According to optPBE-vdW, GaAsO4 in C222_1, No. 20 has a calculated electronic band gap of 3.5 eV.

At the DFT-HSE06 level, Ca6AuZn5(1 0 0) in Cmmm, No. 65 (7.7 Å film) shows a calculated electronic band gap of 0.0 eV.

According to DFT-r2SCAN, YbH2O2Cl in P2_1/m, No. 11 (remark: doubtful) has a calculated electronic band gap of 0.0 eV.

At the DFT-HSE06 level, Cd2SiO4 in Fddd, No. 70 shows a calculated electronic band gap of 3.2 eV.

According to DFT-PBEsol, Ir2Rh(0001) in P-3m1, No. 164 (19.8 Å film) has a calculated electronic band gap of 0.0 eV.

At the DFT-r2SCAN level, Pd2Au5Hg2 in C2/m, No. 12 shows a calculated electronic band gap of 0.0 eV.

According to DFT-HSE06, NaLiMgCoF6 in R3, No. 146 has a calculated electronic band gap of 5.2 eV.

According to HSE03, Sc6As2SeS3 in C2, No. 5 has a calculated electronic band gap of 0.0 eV.

According to DFT-HSE06, Mg3CrN4 in C2/m, No. 12 has a calculated electronic band gap of 2.3 eV.

At the DFT-HSE06 level, Au5Zn2Al2(0 1 0) in C2/m, No. 12 (4.4 Å film) shows a calculated electronic band gap of 0.0 eV.

According to DFT-HSE06, Pt6Al7InSi in P1, No. 1 has a calculated electronic band gap of 0.0 eV.

According to DFT-HSE06, a slab model of the (100) surface of Fe7Ni3 (about 13 Å thick ({110} on the underlying cubic axes), with Co for the outermost Fe) has a calculated electronic band gap of 0.0 eV.

At the DFT-HSE06 level, Sc3O in P6_322, No. 182 shows a calculated electronic band gap of 0.0 eV.

At the DFT-HSE06 level, the (100) surface of CrB-type LaGa in Cmcm (8.9 Å film) shows a calculated electronic band gap of 0.0 eV.

According to DFT-r2SCAN, Cu4Co2SiGeO10 in Cm, No. 8 (remark: doubtful) has a calculated electronic band gap of 0.2 eV.

At the DFT-r2SCAN level, Y4HfN5 in I4/m, No. 87 shows a calculated electronic band gap of 0.0 eV.